Computed values

cubic ZrNi4Zn (space group F-43m, cubic); GGA-PBE; DOS within ~0.4 eV of E_F 0.678 states/eV per atom